First-principles data

## a-InGaZnO4 at a low density of 5.53 g/cm³, O atom (bonded to 1 In, 1 Ga and 1 Zn; 3.14 Å from the defect) at an O vacancy holding one H (charge -1; as H on metal; the missing O was bonded to 2 In, 1 Ga and 1 Zn; nearest metals Zn at 1.9 Å, Ga at 2.0 Å, In at 2.6 Å, In at 2.8 Å and Ga at 3.2 Å)
HSE06 on r2SCAN geometries results
remark: such values missed their lab check; a learned potential made the glass; metals trap two of the electrons, and in HSE06 such forms are almost never as stable as charge +1
quadrupole coupling C_Q of ¹⁷O: 5.94 MHz